First-principles data

Formula	Case	Theory	Remark	Defect density threshold for 10% suppression of κ_ph at T = 300 K [per cm³]
3C-SiC	B dopant on a C site, charge state -1, free-carrier scattering neglected	HSE06 (partly with r2SCAN force constants) + T-matrix and Boltzmann transport	the same calculation in r2SCAN missed its lab check on dopants that give free carriers; the defect's scattering is probably a little low; the change in the bonds probably reaches beyond the atoms calculated	8.9e+19